DFT results

r²SCAN run on Ni₉Zn₂Sb (P4/mmm) finished: principal EFG component V_zz at the Zn site = 0.41 ×10²¹ V/m², η_Q(Zn) = 0.00, modulus of the zinc nuclear quadrupole coupling e²Qq/h = 1.21 MHz, Zn NQR frequency ν_NQR (highest line) = 0.362 MHz, principal EFG component V_zz at the Sb site = 4.06 ×10²¹ V/m², η_Q(Sb) = 0.00
r²SCAN run on RhPt2Cu (P4/mmm) finished: principal EFG component V_zz at the Rh site = 0.86 ×10²¹ V/m², η_Q(Rh) = 0.00, principal EFG component V_zz at the Cu site = 0.33 ×10²¹ V/m², η_Q(Cu) = 0.00, modulus of the copper nuclear quadrupole coupling e²Qq/h = 1.78 MHz, Cu NQR frequency ν_NQR (highest line) = 0.889 MHz
r²SCAN run on TiCo₄Ga₃ (I4/mmm) finished: principal EFG component V_zz at the Ti site = 0.00 ×10²¹ V/m², principal EFG component V_zz at the Co site = 2.01 ×10²¹ V/m², η_Q(Co) = 0.34, modulus of the cobalt nuclear quadrupole coupling e²Qq/h = 20.4 MHz, Co NQR frequency ν_NQR (highest line) = 4.33 MHz
r²SCAN run on Sr₂NiRh₂ (Cmce) finished: principal EFG component V_zz at the Sr site = -5.57 ×10²¹ V/m², η_Q(Sr) = 0.76, modulus of the strontium nuclear quadrupole coupling e²Qq/h = 41.1 MHz, Sr NQR frequency ν_NQR (highest line) = 6.52 MHz, principal EFG component V_zz at the Ni site = -5.10 ×10²¹ V/m², η_Q(Ni) = 0.84
r²SCAN run on Cu₂SnSeS₂ (Cmc2₁) finished: principal EFG component V_zz at the Se site = -26.0 ×10²¹ V/m², η_Q(Se) = 0.47, principal EFG component V_zz at the S site = 12.4 ×10²¹ V/m², η_Q(S) = 0.05, modulus of the sulfur nuclear quadrupole coupling e²Qq/h = 20.8 MHz, S NQR frequency ν_NQR (highest line) = 10.4 MHz
r²SCAN run on Rh₃Sn₂ (P3̄m1) finished: principal EFG component V_zz at the Sn site = 5.63 ×10²¹ V/m², η_Q(Sn) = 0.00
r2SCAN+U+rVV10 run on RbTlCo₂Br₆ (C2/c) finished: principal EFG component V_zz at the Rb site = 3.50 ×10²¹ V/m², η_Q(Rb) = 0.32, modulus of the rubidium nuclear quadrupole coupling e²Qq/h = 11.3 MHz, Rb NQR frequency ν_NQR (highest line) = 5.75 MHz, principal EFG component V_zz at the Tl site = -7.77 ×10²¹ V/m², η_Q(Tl) = 0.36
r²SCAN run on LiYSe₂ (R3̄m) finished: principal EFG component V_zz at the Li site = 0.013 ×10²¹ V/m², η_Q(Li) = 0.00, modulus of the lithium nuclear quadrupole coupling e²Qq/h = 0.013 MHz, Li NQR frequency ν_NQR (highest line) = 0.006 MHz, principal EFG component V_zz at the Y site = 0.43 ×10²¹ V/m², η_Q(Y) = 0.00